DFT results

bare W(110) surface, tetrakis(dimethylamido)hafnium adsorbed on a full inhibitor layer of (dimethylamino)dimethyl(octyl)silane (bound by SiMe2(nOct)(NMe2) → SiC11H26N* + CH3*; 1.3 per nm²), less one molecule per cell,, lateral cell area 1.48 nm², under 10 Pa of gas by transition-state theory on optB88-vdW//r2SCAN+rVV10 (remark: not checked against measurements; with estimated vibrations) → log10 of the fractional coverage of physisorbed or chemisorbed intact molecules in equilibrium with the gas at 250 °C, not counting reactions -3.3
amorphous HfO2 with 6.7 OH per nm², HfCl4 adsorbed on a full inhibitor layer of 1,2,4-triazole (bound by triazole + OH* → C2H2N3* + H2O; 4.2 per nm²), less one molecule per cell,, 1.19 nm² cell, gas at 10 Pa by transition-state theory on optB88-vdW//r2SCAN+rVV10 (remark: not checked against measurements; one patch of a glass that a learned potential made; the adsorbed precursor has a lower state, perhaps behind a barrier; with estimated vibrations) → log10 of the fractional coverage of physisorbed or chemisorbed intact molecules in equilibrium with the gas at 250 °C, not counting reactions -0.3